First-principles data

Compound & Space group & Method & Magnetic moment per atom [Bohr magnetons per atom] \\
\hline
CsSc3Te4 & R-3m & r²SCAN+rVV10 & 0.00 \\
KAgSnTe2 & Pnma & r²SCAN+rVV10 & 0.00 \\